OrbMol (a learned potential, on PBE0 structures) predicts that Cl3Si–Cl bond insertion by Al(CH3) has a dissociation energy of the complex back to reactants of 9.21 kJ mol⁻¹ and a product energy relative to separated reactants of -184.31 kJ mol⁻¹.

HSE06 hybrid DFT gives As hopping along Si⁰-Si²⁺-O at a Si(110)/SiO2 interface, model A (entry 40: Si-Si 2.33 Å, Si-O-Si 145°) at +2.1% strain with charge +1 a final-state energy relative to the initial state of the hop of 1.09 eV and a migration barrier E_m of 2.14 eV.